DFT results

At the r²SCAN level, amorphous In–W mixed oxide, In:W = 5:1 in at.% (remark: a learned potential made the glass; not checked against measurements) shows an average Bader charge of In of 1.96 e, an average Bader charge of W of 3.07 e and an average Bader charge of O of -1.22 e. At the r2SCAN+rVV10 level, polar orthorhombic (Pca21) Hf0.5Zr0.5O2 with In on 18.8% of the cation sites and compensating vacancies on 4.69% of the O sites (stress-free, one quasi-random Hf13Zr13In6O61 cell) (remark: the polar phase is strongly distorted; a more distorted form of the stress-free polar phase is lower) shows an average Bader charge of In of 2.00 e, an average Bader charge of Hf of 2.73 e, an average Bader charge of Zr of 2.68 e and an average Bader charge of O of -1.35 e. According to r2SCAN+rVV10, antipolar orthorhombic (Pbca) HfO2 with In on 3.12% of the cation sites and Nb on 3.12% of the cation sites (stress-free, one quasi-random Hf30InNbO64 cell) has an average Bader charge of In of 2.04 e, an average Bader charge of Hf of 2.73 e, an average Bader charge of Nb of 2.88 e and an average Bader charge of O of -1.36 e. According to r2SCAN+rVV10, polar orthorhombic (Pca21) ZrO2 with In on 3.12% of the cation sites and Nb on 3.12% of the cation sites (stress-free, one quasi-random Zr30InNbO64 cell) has an average Bader charge of In of 2.03 e, an average Bader charge of Zr of 2.69 e, an average Bader charge of Nb of 2.88 e and an average Bader charge of O of -1.34 e.